Simulation summary

We ran r2SCAN on interstitial H in a stack of orthorhombic Hf0.5Zr0.5O2 between W(001) electrodes with 6.0 more O per nm² (in the terminating plane of the electrode at interface 1, density 7.5×10¹³ cm⁻²) (remark: one site in one model; not checked against measurements) and found that its E^f at E_F of the metal electrode, vs. H2 molecules is -0.31 eV.
We ran LAK on F replacing O in amorphous HfO2 between tungsten (110) electrodes (distance to the outermost electrode plane 2.1 Å, interface 1, neighbours: 1 Hf, 3 W, sheet density 8.8×10¹³ cm⁻²) (remark: one site in one model; the defect moves or rebonds away from this site; not checked against measurements) and found that its E_form (E_F = electrode Fermi level, μ referenced to molecular F2 and O2) is -0.07 eV.
When an O vacancy in a stack of amorphous Al2O3 between TiN(001) electrodes with 5.2 more O per nm² (7.6 Å from the electrode's outer plane at interface 1, in the amorphous Al2O3, at a site bonded to 3 Al, 8.6×10¹³ per cm²) is calculated with LAK (remark: one site in one model; includes another atom's leaving its site; includes a wider rearrangement of the stack; a lone defect's would differ; not checked against measurements), the E^f at E_F of the metal electrode, vs. O2 molecules is 3.99 eV, the scavenging energy for moving this site's O to an interstitial site inside the electrode (negative = favourable) is 5.69 eV, the energy to transfer this site's O onto an already vacant N site of the electrode (negative if energetically favourable) is -0.75 eV and the energy to move O from this site to the nearer interface (negative if favorable) is 1.38 eV.
When F_N in the TiN(001)–m-HfO2(010)–TiN(001) capacitor stack with 3.7 surplus O per nm² (at interface 1 in the electrode's terminating plane, bound to 5 Ti, defect density 9.4×10¹³ per cm²) is calculated with r2SCAN (remark: one site in one model; not checked against measurements), the E_form (E_F = electrode Fermi level, μ referenced to molecular F2 and N2) is -2.02 eV.
We ran LAK on the Cl_O substitution in the W(110)/amorphous SiO2/W(110) sandwich containing 1.8 extra O per nm² (distance to the outermost electrode plane 2.2 Å, interface 1, neighbours: 1 Si, 2 W, sheet density 8.8×10¹³ cm⁻²) (remark: one site in one model; the defect moves or rebonds away from this site; not checked against measurements) and found that its E_form (E_F = electrode Fermi level, μ referenced to molecular Cl2 and O2) is 1.63 eV.
When interstitial O in a stack of orthorhombic Hf0.5Zr0.5O2 between TiN(111) electrodes with 5.6 more O per nm² (2.6 Å inside the electrode from interface 1, 6.3×10¹³ per cm²) is calculated with r2SCAN (remark: one site in one model; not checked against measurements), the E^f at E_F of the metal electrode, vs. O2 molecules is 1.13 eV.
When Al on Pt's site in a stack of amorphous HfO2 between Pt(111) electrodes (topmost electrode plane facing the oxide at interface 1, 1 O + 9 Pt ligands, N_s = 9.9×10¹³ cm⁻²) is calculated with r2SCAN (remark: one site in one model; not checked against measurements), the formation energy at the electrode's Fermi level (against fcc Al and fcc Pt) is -2.90 eV.
We ran HSE06 on an O vacancy in an a-HfO2 stack contacted on both sides by TaN(001) electrodes (within the amorphous HfO2 layer, d = 3.8 Å from the electrode's outermost plane, interface 1, 3 Hf neighbours, 8.0×10¹³ cm^-2) (remark: one site in one model; not checked against measurements) and found that its E^f at E_F of the metal electrode, vs. O2 molecules is 5.81 eV, its scavenging energy for moving this site's O to an interstitial site inside the electrode (negative = favourable) is 5.28 eV, its energy to transfer this site's O onto an already vacant N site of the electrode (negative if energetically favourable) is 4.28 eV and its energy to move O from this site to the nearer interface (negative if favorable) is 0.77 eV.